Computed values

| compound | symmetry | system | theory | remark | result |
|---|---|---|---|---|---|
| HfMoN2(11-20) surface | P-6m2 | 8.8 Å thin film | DFT-r2SCAN | - | density of states within about 0.2 eV of the Fermi level 0.450 states/eV per atom |
| Pd2NiTe6(10-10) surface | P-31m | 6.0 Å thin film | SOGGA | - | density of states within about 0.2 eV of the Fermi level 0.565 states/eV per atom |
| Ti2Pd2Sn(0001) surface | R-3m | 14.2 Å thin film | WC | - | density of states within about 0.2 eV of the Fermi level 0.879 states/eV per atom; spin polarisation near the Fermi level 29.46 %; largest spin moment on one atom 0.445 μB |
| MoRh2Zn(110) surface | P4/mmm | 3.9 Å thin film | DFT-HSE06 | - | density of states within about 0.2 eV of the Fermi level 0.650 states/eV per atom |
| BaPdAg2 | R-3m | (10-10) surface, 8.0 Å film | TM | - | density of states within about 0.2 eV of the Fermi level 0.363 states/eV per atom |
| CaScZnGa(110) surface | F-43m | 12.2 Å thin film | DFT-r2SCAN | - | density of states within about 0.2 eV of the Fermi level 0.484 states/eV per atom |
| Hf4VC5 | - | (001) thin film, ~11 Å thick ({100} of the parent cubic lattice), outermost C replaced by Si | mBEEF | doubtful | density of states within about 0.2 eV of the Fermi level 0.455 states/eV per atom |
| ZnInF6(11-20) surface | R-3 | 13.2 Å thin film | DFT-HSE06 | - | density of states within about 0.2 eV of the Fermi level 0.503 states/eV per atom |
| MoCr3Rh4(100) surface | I4/mmm | 5.6 Å thin film | DFT-r2SCAN | not the ground state; doubtful | density of states within about 0.2 eV of the Fermi level 1.202 states/eV per atom; spin polarisation near the Fermi level 27.54 %; largest spin moment on one atom 3.482 μB |
| BaAg2Bi2 | P2_1/m | - | DFT (LDA) | - | density of states within about 0.2 eV of the Fermi level 0.371 states/eV per atom |
| ordered Mn2Ga0.5Al2.5(010) surface | C2/m | 7.9 Å thin film | DFT-r2SCAN | - | density of states within about 0.2 eV of the Fermi level 0.583 states/eV per atom; spin polarisation near the Fermi level -27.46 %; largest spin moment on one atom 3.787 μB |
| Au3AgCu2 | P4/mmm | - | DFT-r2SCAN | - | density of states within about 0.2 eV of the Fermi level 0.278 states/eV per atom |